Mg4Pt5Sn6 (space group Cm), neutral Mg-on-Pt antisite (site 4 of 5), 45-atom cell, from the pure elements by PET-MAD-S 1.6 (machine-learned potential) → ΔE_f 2.60 eV
La3GaO (space group C2/m), neutral La vacancy (15-fold site), 30-atom cell, from the pure elements by HSE (remark: doubtful: it includes the strain energy of another functional's geometry) → ΔE_f 2.42 eV
Sc5As3 (space group P63/mcm, #193), neutral arsenic monovacancy (V_As), As-rich environment, 32 atoms per supercell by GGA-PBEsol → ΔE_f 4.43 eV
Pt6ZnSb (space group Fm-3m, #225), neutral platinum monovacancy (V_Pt), 32-atom simulation cell, with respect to the elemental phases by HSE (remark: doubtful: it includes the strain energy of another functional's geometry) → ΔE_f 0.81 eV